PBEsol run on Mg2AsBr (R3m), neutral missing As atom, 28-atom cell finished: computed widest gap near the Fermi level = 0.909 eV, computed gap between filled and empty levels = 0.000 eV
r2SCAN run on Zr6CN3 (R3), F incorporated on the N sublattice (site 3 of 3), 1 in 9 finished: substitution energy = -0.61 eV
PET-MAD-S 1.6+D3(BJ) (machine-learned potential) run on ZrSSe (C2/m), neutral S-on-Se antisite, 36-atom cell, from the pure elements finished: formation energy = -0.46 eV
LDA run on LaSbTe (P4/nmm), (100) surface, 8.8 Å film (remark: doubtful: it includes the strain energy of another functional's geometry) finished: surface energy = 0.86 J/m²